Compound, System, Theory, Remark, "ΔE_B(In 1s, initial state) with respect to the pristine-film In average [eV]", "In 1s binding energy shift in the initial-state approximation, relative to the same atom without the defect [eV]"
amorphous form of InGaZnO4, "In atom (bonded to 6 O; 3.02 Å from the defect) at interstitial H (charge -1; as a hydroxyl; nearest metals Zn at 2.4 Å, Zn at 2.5 Å, Zn at 2.6 Å, In at 2.6 Å and Ga at 2.8 Å)", r²SCAN, "not checked against measurements; a learned potential made the glass; it may ionize in a larger cell; metals trap two of the electrons, and in HSE06 such forms are almost never as stable as charge +1; without the cell's charged background, about 0.2 eV higher per unit of positive charge; with the core hole its sign may differ", -0.19, -0.06